P_Si–H complex near the Si(001)/SiO2 interface, 7.8 Å on the silicon side of interface no. 1; HSE (remark: one site in one model; this method missed its lab check); isotropic P-31 hyperfine coupling of the atom with the most spin (charge state +1) 398.6 MHz